DFT results

Task: estimate the r2SCAN+rVV10//rev-vdW-DF2 result for cyclo[CH(O)CH<sub>2</sub>CHCHCHCH]_ad + O_ad → cyclo[CH(O)CHCHCHCHCH]_ad + OH_ad on the (111) surface of Rh (remark: the same calculation in rev-vdW-DF2 missed its lab check; a lower path, on which other bonds change too, may exist; the slab's lower magnetic state isn't used).
Answer: activation energy relative to the separately adsorbed reactants 1.38 eV

Q: What does RPBE//rev-vdW-DF2 give for cyclo[C(CHCH)CCCHCHCH]_ad + O_ad → cyclo[C(CHC)CCCHCHCH]_ad + OH_ad on the (321) surface of Mo?
A: The activation energy relative to the separately adsorbed reactants is 1.10 eV.

Task: estimate the optB88-vdW//rev-vdW-DF2 result for the reaction Ru(CH2CHCH2)2(cod)* + O* → Ru(CH2CHCH2)(CH2CCH2)(cod)* + OH* on Ru(0001) (cod: 1,5-cyclooctadiene) (remark: the same calculation in rev-vdW-DF2 missed its lab check).
Answer: activation energy relative to the separately adsorbed reactants 1.48 eV

Q: What does rev-vdW-DF2 give for the reaction Ti(CH3CH(CH3)O)4* + H* → Ti(CH3CH(CH3)O)3* + CH3CH(CH3)OH* on Si-terminated C49-TiSi2(021) (axes a < c < b) (remark: this method missed its lab check; the saddle is only one stage's, and another may be higher; a lower path, on which other bonds change too, may exist; DFT didn't follow the whole path)?
A: The activation energy relative to the separately adsorbed reactants is 2.07 eV.

Q: What does optB88-vdW//rev-vdW-DF2 give for the reaction WHF<sub>5</sub>* + H* → WF<sub>5</sub>* + H<sub>2</sub>* on the W(110) surface (remark: the same calculation in rev-vdW-DF2 missed its lab check; only an estimate, as no saddle converged)?
A: The activation energy relative to the separately adsorbed reactants is 0.61 eV.

Q: What does r2SCAN+rVV10//rev-vdW-DF2 give for the reaction Ti(N(CH3)2)4* + H* → Ti(N(CH3)2)3* + HN(CH3)2* on Al-terminated γ-TiAl(110) (remark: the same calculation in rev-vdW-DF2 missed its lab check; a lower path, on which other bonds change too, may exist; the slab's lower magnetic state isn't used)?
A: The activation energy relative to the separately adsorbed reactants is 1.65 eV.

Q: What does optB88-vdW//rev-vdW-DF2 give for the reaction HCOOH* + Cl* → HCOO* + HCl* on the Co(0001) surface (remark: the same calculation in rev-vdW-DF2 missed its lab check; the top lies below the separated reactants or products)?
A: The activation energy relative to the separately adsorbed reactants is 0.87 eV.

Task: estimate the optB88-vdW//rev-vdW-DF2 result for the reaction NH<sub>2</sub>* + O* → NH* + OH* on Al-terminated Al<sub>3</sub>Ti(110) (remark: the same calculation in rev-vdW-DF2 missed its lab check).
Answer: activation energy relative to the separately adsorbed reactants 0.88 eV

Q: What does r2SCAN+rVV10//rev-vdW-DF2 give for the reaction Si3H8* + Cl* → SiH3SiH2SiH2* + HCl* on Ni/Si-terminated NiSi(010) (axes b < a < c) (remark: the same calculation in rev-vdW-DF2 missed its lab check; an adsorbate has partly split)?
A: The activation energy relative to the separately adsorbed reactants is 1.30 eV.

Q: What does RPBE//rev-vdW-DF2 give for the reaction between surface-bound H<sub>2</sub> and Cl that leaves HCl and H adsorbed on a δ-Ni<sub>2</sub>Si(100) surface terminated by nickel (Miller indices for b < a < c) (remark: only an estimate, as no saddle converged)?
A: The activation energy relative to the separately adsorbed reactants is 1.06 eV.

Q: What does r2SCAN+rVV10//rev-vdW-DF2 give for cyclo[C(CCH)CCHCHCH]_ad + O_ad → cyclo[C(CCH)CCCHCH]_ad + OH_ad on the (211) surface of Ir (remark: the same calculation in rev-vdW-DF2 missed its lab check; the barrier may be too low, as DFT didn't follow the whole path)?
A: The activation energy relative to the separately adsorbed reactants is 1.94 eV.

Task: estimate the rev-vdW-DF2 result for the reaction ScCp2Cl* + H* → ScCpCl* + CpH* on Sc/Si-terminated ScSi(010) (axes c < a < b) (remark: this method missed its lab check; the saddle is only one stage's, and another may be higher; DFT didn't follow the whole path).
Answer: activation energy relative to the separately adsorbed reactants 1.31 eV

Task: estimate the r2SCAN+rVV10//rev-vdW-DF2 result for the reaction Cu(hfac)* + H* → Cu* + Hhfac* on Al-terminated θ-CuAl2(001) (Hhfac: hexafluoroacetylacetone (enol), hfac: hexafluoroacetylacetonate) (remark: the same calculation in rev-vdW-DF2 missed its lab check; a lower path, on which other bonds change too, may exist).
Answer: activation energy relative to the separately adsorbed reactants 1.63 eV

Q: What does r2SCAN+rVV10//rev-vdW-DF2 give for the reaction Ni(CH2CHCH2)(Cp)* + O* → Ni(cyclo[CCHCHCHCH])(CH2CHCH2)* + OH* on Ni(111) (remark: the same calculation in rev-vdW-DF2 missed its lab check; a lower minimum lies just before the saddle)?
A: The activation energy relative to the separately adsorbed reactants is 0.86 eV.

Q: What does optB88-vdW//rev-vdW-DF2 give for the reaction CH<sub>3</sub>NC(CH<sub>3</sub>)N* + O* → CH<sub>3</sub>C(N)NCH<sub>2</sub>* + OH* on the Cu(111) surface (remark: the same calculation in rev-vdW-DF2 missed its lab check)?
A: The activation energy relative to the separately adsorbed reactants is 0.82 eV.

Q: What does optB88-vdW//rev-vdW-DF2 give for the reaction MoNF2* + H* → MoNF* + HF* on Mo/N-terminated β-Mo2N(001) (remark: the same calculation in rev-vdW-DF2 missed its lab check)?
A: The activation energy relative to the separately adsorbed reactants is 1.83 eV.

Q: What does r2SCAN+rVV10//rev-vdW-DF2 give for the reaction Ti(CH3CH(CH3)O)3(NH2)* + H* → Ti(CH3CH(CH3)O)2(NH2)* + CH3CH(CH3)OH* on N/Ti-terminated TiN(100) (remark: the same calculation in rev-vdW-DF2 missed its lab check; the saddle is only one stage's, and another may be higher; DFT didn't follow the whole path)?
A: The activation energy relative to the separately adsorbed reactants is 2.21 eV.

Q: What does RPBE//rev-vdW-DF2 give for the reaction Co(tmeda)Cl2* + H* → Co(tmeda)Cl* + HCl* on Co/Si-terminated CoSi(100) (tmeda: tetramethylethylenediamine) (remark: the barrier may be far too high, as the path may not begin at the reactant's lowest pose; probably too high; only an estimate, as no saddle converged)?
A: The activation energy relative to the separately adsorbed reactants is 1.33 eV.

Task: estimate the r2SCAN+rVV10//rev-vdW-DF2 result for the elementary step *RuCl4 + *SiCl3 → *RuCl3 + *SiCl4 on the Ru–Si-terminated RuSi(110) surface (CsCl structure) (remark: the same calculation in rev-vdW-DF2 missed its lab check; the barrier may be too low, as DFT didn't follow the whole path; only an estimate, as no saddle converged).
Answer: activation energy relative to the separately adsorbed reactants 1.34 eV

Task: estimate the r2SCAN+rVV10//rev-vdW-DF2 result for the reaction NiCp(NO)* + H* → Ni(NO)* + CpH* on Si-terminated NiSi2(111) (remark: the same calculation in rev-vdW-DF2 missed its lab check; a much lower path may exist).
Answer: activation energy relative to the separately adsorbed reactants 1.87 eV

Q: What does optB88-vdW//rev-vdW-DF2 give for the reaction Ir(CH2CHCH2)(CO)3* + H* → Ir(CO)3* + CH3CHCH2* on Al/Ir-terminated IrAl(110) (remark: the same calculation in rev-vdW-DF2 missed its lab check; only an estimate, as no saddle converged)?
A: The activation energy relative to the separately adsorbed reactants is 0.71 eV.

Q: What does RPBE//rev-vdW-DF2 give for the reaction Si<sub>2</sub>H<sub>6</sub>* + F* → SiH<sub>3</sub>SiH<sub>2</sub>* + HF* on Si-terminated TaSi<sub>2</sub>(10-12) (remark: an adsorbate has partly split; a lower path, on which other bonds change too, may exist; a much lower path may exist)?
A: The activation energy relative to the separately adsorbed reactants is 2.23 eV.

Task: estimate the rev-vdW-DF2 result for Al(CH<sub>3</sub>)<sub>2</sub>* + TaBr<sub>5</sub>* -> Al(CH<sub>3</sub>)<sub>2</sub>Br* + TaBr<sub>4</sub>* on Al-terminated Al<sub>3</sub>Ta (110) (remark: this method missed its lab check; a lower minimum lies just before the saddle; the top lies below the separated reactants or products).
Answer: activation energy relative to the separately adsorbed reactants -0.14 eV

Task: estimate the rev-vdW-DF2 result for Nb(CH<sub>3</sub>)<sub>3</sub>Cl<sub>2</sub>* + SiI<sub>3</sub>* -> Nb(CH<sub>3</sub>)<sub>3</sub>Cl* + SiClI<sub>3</sub>* on Si-terminated NbSi<sub>2</sub> (10-12) (remark: this method missed its lab check; only an estimate, as no saddle converged).
Answer: activation energy relative to the separately adsorbed reactants 1.34 eV